Calculated properties

Within r2SCAN+rVV10, Zr3CTe [Cmcm] (face: (0 1 0), rich: Te) is found to have an E_surf of the energetically preferred (010) termination in the Te-rich limit of 0.51 J m-2 and a WF of the (010) termination with the lowest surface energy at the Te-rich chemical potential limit of 4.36 eV.